Calculated properties

Q: What does r²SCAN give for a neutral In vacancy (next to 1 As and 3 N) in In3Ga3N4As2 (Cm) (36-atom cell, from the pure elements)?
A: The formation energy is 0.33 eV.

Q: What does HSE06 give for the (001) surface of LaRhSi (P213) (9.5 Å film) (remark: doubtful: it includes the strain energy of another functional's geometry)?
A: The surface energy is 1.44 J/m2.

Task: estimate the SevenNet-0 (machine-learned potential) result for the (110) surface of Ni2Ru2Mo (I4mm) (slab thickness = 7.4 Å).
Answer: surface energy 2.47 J/m2

Q: What does GGA-PBEsol give for Ag at the Ta position in γ-Ta2Ba4O9 (P6_3/m) (1 out of 4)?
A: The substitution energy is 12.01 eV.

Task: estimate the r2SCAN+D3(BJ)-ATM+SOC result for Sb at the Si position (next to 4 Hf and 4 Si) in HfSi2 (C2/c) (1 out of 20).
Answer: density of states within about 0.4 eV of the Fermi level 0.287 states/eV per atom

Q: What does GGA-PBEsol give for Fe2Zr2Sc2Si3Ge (Cm)?
A: The calculated band gap is 0.00 eV.

Task: estimate the GGA-PBEsol result for Ta at the Hf position in HfGe2 (P3_212) (1 out of 9).
Answer: density of states within about 0.4 eV of the Fermi level 0.339 states/eV per atom

Q: What does HSE06 give for the (100) surface of AlSc4YN6 (C2/m) (slab thickness = 14.2 Å) (remark: doubtful: it includes the strain energy of another functional's geometry)?
A: The surface energy is 2.88 J/m2.

Task: estimate the HSE06 result for Rh2Zn4GeSi (P-6m2).
Answer: density of states within about 0.4 eV of the Fermi level 0.160 states/eV per atom

Q: What does HSE06 give for a neutral Ir-on-Ta antisite defect in RhIrMnTa (I-4m2) (32 atoms/cell)?
A: The density of states within about 0.4 eV of the Fermi level is 0.356 states/eV per atom, the spin polarisation near the Fermi level is -9.49 %, the net spin moment of the cell is 1.011 μB and the largest spin moment on one atom is 4.188 μB.

Task: estimate the SG4 result for Sn at the Al position (5-fold site) in ordered BaIn2.5Al1.5 (C222) (1 out of 9) (remark: doubtful: it includes the strain energy of another functional's geometry).
Answer: substitution energy -0.23 eV

Task: estimate the GGA-PBEsol result for the (100) surface of orthorhombic W3In2O12 (slab thickness = 13.5 Å).
Answer: electron affinity 4.32 eV

Q: What does GGA-PBEsol give for the (11-20) surface of V2CS (R-3m) (7.6 Å film)?
A: The mean distance to the nearest neighbour is 2.091 Å, the distance between the film's outermost nuclei is 6.538 Å and the shortest distance between two atoms is 1.964 Å.

Task: estimate the LDA result for the (11-20) surface of YNi4GaAl2 (R-3m) (8.0 Å film).
Answer: density of states within about 0.2 eV of the Fermi level 0.608 states/eV per atom

Task: estimate the SCAN+rVV10 result for the (100) surface of SrMnSb2 (P4/nmm) (6.5 Å film) (remark: not the ground state).
Answer: magnetic moment 0.67 μB/atom

Q: What does r2SCAN+D3(BJ) give for a neutral vacant O site (site 3 of 4) in kaliochalcite (KH3Cu2S2O10) (relative to the pure elements, supercell of 36 atoms)?
A: The formation energy is 2.98 eV.

Task: estimate the LDA result for the (11-20) surface of InTi2N (R3m) (slab thickness = 9.1 Å).
Answer: density of states within about 0.2 eV of the Fermi level 0.629 states/eV per atom

Task: estimate the LDA result for Sc2Y3Sb3 (P6_3/mcm).
Answer: density of states within about 0.4 eV of the Fermi level 0.859 states/eV per atom

Task: estimate the LDA result for As at the O position in MgSeO4 (I-4) (1 out of 16).
Answer: net spin moment of the cell 1 μB and largest spin moment on one atom 0.356 μB

Task: estimate the HSE06 result for the (100) surface of MgCaSb2 (Pmmn) (slab thickness = 6.5 Å).
Answer: work function 4.33 eV

Q: What does GGA-PBEsol give for the (010) surface of ordered Si0.5Ge0.25Sn0.25 (Fmm2) (H-passivated thin film, t = 4.8 Å)?
A: The ionization potential is 4.80 eV.

Q: What does GGA-PBEsol give for a slab model of the (100) surface of FeSb2O6 (≈9 Å thick, O → Se substitution at the outermost O sites)?
A: The mean distance to the nearest neighbour is 2.074 Å, the height between the outermost atoms is 10.57 Å and the distance from a replaced site to the nearest atom of the rest of the film is 2.383 Å.

Task: estimate the HISS+SOC result for the (010) surface of AgBaSbSe3 (P2_1/m) (slab thickness = 12.7 Å).
Answer: calculated smallest direct gap 1.876 eV

Q: What does HSE06 give for the (10-10) surface of AlNi2Nb (P6_3/mmc) (slab thickness = 10.4 Å)?
A: The work function is 3.94 eV.